Calculated properties

α-AlF3(01-12) plus one AlF3 unit, reaction Al(acac)2* + F* → AlF(acac)2(g) at the added Al atom (originally bonded to 5 F), surface area of 1.92 nm² per cell by RPBE//r2SCAN+rVV10 (remark: not checked against measurements; a state may be metastable) => desorption energy of the etch product 1.40 eV
F-terminated m-HfO2(-111) (18.3 F nm⁻²), reaction HfBr4* → Hf vacancy + HfBr4(g) at a top Hf atom (originally bonded to already come out onto the surface, 6.3 Å from its site, and has 6 F), restructured surface, 1.31 nm² supercell by rev-vdW-DF2//r2SCAN+rVV10 (remark: not checked against measurements; a state may be metastable; the surface has many rebuilt forms, and lower ones may exist; the surface is metastable, as it has a lower form) => desorption energy of the etch product 2.02 eV